DFT results

crystal; space group; method; result
BaSi2O5; Pnma; a photodiode's simulation (drift-diffusion, with HSE06's gap and AMSET on r²SCAN's bands); "product of 3 dB bandwidth and QE 0.00 GHz; quantum efficiency at a wavelength of 193 nm 0.00 %"
Ge3 Pb1 Se4; Pm, no. 6; a photodiode's simulation (drift-diffusion, with HSE06's gap and carriers and r²SCAN+rVV10's spectrum); "product of 3 dB bandwidth and QE 0.00 GHz; quantum efficiency at a wavelength of 980 nm 0.00 %"
monoclinic scandium oxyfluoride; P2_1/c, no. 14; a photodiode's simulation (drift-diffusion, with HSE06's gap and AMSET on r²SCAN's bands); "product of 3 dB bandwidth and QE 0.00 GHz; quantum efficiency at a wavelength of 193 nm 0.00 %"
Na2Si2S5; Cmcm; a photodiode's simulation (drift-diffusion, with HSE06's gap and AMSET on r²SCAN's bands); "product of 3 dB bandwidth and QE 0.00 GHz; quantum efficiency at a wavelength of 355 nm 0.00 %"
AsS2; P21; a photodiode's simulation (drift-diffusion, with HSE06's gap and AMSET on r²SCAN's bands); "product of 3 dB bandwidth and QE 0.00 GHz; quantum efficiency at a wavelength of 670 nm 0.00 %"
Ca2 O4 Zr1; Pbam, no. 55; a photodiode's simulation (drift-diffusion, with HSE06's gap and AMSET on r²SCAN's bands); "product of 3 dB bandwidth and QE 0.00 GHz; quantum efficiency at a wavelength of 248 nm 0.00 %"
zinc-blende cadmium sulfide; -; a photodiode's simulation (drift-diffusion, with HSE06's gap and carriers and r²SCAN's spectrum); "product of 3 dB bandwidth and QE 0.00 GHz; quantum efficiency at a wavelength of 850 nm 0.00 %"
K1 Li1 S1; P4/nmm, no. 129; a photodiode's simulation (drift-diffusion, with HSE06's gap and carriers and r²SCAN+rVV10's spectrum); "product of 3 dB bandwidth and QE 0.00 GHz; quantum efficiency at a wavelength of 850 nm 0.00 %"
rock-salt magnesium oxide; -; a photodiode's simulation (drift-diffusion, with HSE06's gap and AMSET on r²SCAN's bands); "product of 3 dB bandwidth and QE 0.00 GHz; quantum efficiency at a wavelength of 193 nm 0.00 %"